r2SCAN meta-GGA run on TmCu2Ge2 (I4/mmm) finished: ρ = 9.00 g/cc, ΔE vs. competing phases = -12 meV atom⁻¹, electronic DOS g(E_F) = 0.19 per eV per atom
r2SCAN meta-GGA run on CoNi (R3̄m) finished: ρ = 9.22 g/cc, ΔE vs. competing phases = 40 meV atom⁻¹, cohesive energy = 4.67 eV atom⁻¹, electronic DOS g(E_F) = 1.00 per eV per atom
r2SCAN meta-GGA run on MAB phase manganese aluminum boride finished: ρ = 5.49 g/cc, cohesive energy = 4.88 eV atom⁻¹, electronic DOS g(E_F) = 0.36 per eV per atom
r2SCAN+rVV10 run on SrPbO2 (C2/c) finished: ρ = 7.75 g/cc, ΔE vs. competing phases = 16 meV atom⁻¹, cohesive energy = 4.80 eV atom⁻¹